Calculated properties

Task: estimate the RPBE//rev-vdW-DF2 result for SiHCl2 adsorbed on Ru/Si-terminated CsCl-type RuSi(110) precovered with 3.1 PF3 per nm² (0.97 nm² cell) (remark: the same calculation in rev-vdW-DF2 missed its lab check on clean surfaces).
Answer: formation energy (against HCl(g), SiH4(g) and H2(g)) -1.42 eV and change in adsorption energy from the clean surface (positive if weaker) 0.74 eV

Q: What does optB88-vdW//rev-vdW-DF2 give for adsorbed CH3CH2O on Ru(0001) with preadsorbed F at 11.8 atoms/nm² (1.02 nm² cell) (remark: the same calculation in rev-vdW-DF2 missed its lab check on clean surfaces)?
A: The formation energy (against CH4(g), H2O(g) and H2(g)) is 1.07 eV and the change in adsorption energy from the clean surface (positive if weaker) is 0.44 eV.

Task: estimate the HSE06 result for a Ga vacancy near the interface of SiO2 on the polar faces of Al0.25Ga0.75N (3.9 Å into the Al0.25Ga0.75N from interface 2, the N face, (000-1), of Al0.25Ga0.75N against SiO2, at a site bonded to 4 N, Fermi level at the VBM of Al0.25Ga0.75N, against α-Ga) (remark: one site in one model; the defect moves or rebonds away from this site; a hybrid's energy for a metal is a doubtful reference; not checked against measurements).
Answer: formation energy (charge +2) 4.90 eV

Task: estimate the optB88-vdW//rev-vdW-DF2 result for MoH on the Mo/Si-terminated (110) surface of tetragonal MoSi2 (remark: the same calculation in rev-vdW-DF2 missed its lab check).
Answer: formation energy (against Mo(s) and H2(g)) 1.29 eV

Q: What does RPBE//rev-vdW-DF2 give for AlH(Me-amd) adsorbed on Al/Cu-terminated θ-CuAl2(101) (Me-amd: N,N'-dimethylacetamidinate) (remark: the same calculation in rev-vdW-DF2 missed its lab check)?
A: The formation energy (against Al(s), CH4(g), NH3(g) and H2(g)) is 4.58 eV.

Q: What does HISS give for N on O's site near the interface of amorphous HfO2 on amorphous In3GaZn2O8 (2.6 Å into the amorphous In3GaZn2O8 from interface 1, at a site bonded to 3 In + 1 Zn, Fermi level at the VBM of amorphous In3GaZn2O8, against N2 molecules and O2 molecules) (remark: one site in one model; includes a wider rearrangement of the stack; not converged with the cell's size; its depth differs with its charge; not checked against measurements)?
A: The formation energy (charge +5) is -6.60 eV, the formation energy (charge +4) is -4.41 eV and the formation energy (charge +3) is -1.76 eV.

Q: What does HISS give for zinc interstitial near the heterointerface of an amorphous Al2O3 film on amorphous InGa3Zn2O8 (4.8 Å into the amorphous Al2O3 from interface 2, bonded to 4 O at charge +2, Fermi level at the VBM of amorphous InGa3Zn2O8, against hcp Zn) (remark: one site in one model; a hybrid's energy for a metal is a doubtful reference; not checked against measurements)?
A: The formation energy (charge +2) is -7.45 eV.

Q: What does RPBE//rev-vdW-DF2 give for Rh(100) with adsorbed CC(CF3)O (remark: the same calculation in rev-vdW-DF2 missed its lab check)?
A: The formation energy (against CH4(g), H2O(g), HF(g) and H2(g)) is 6.64 eV.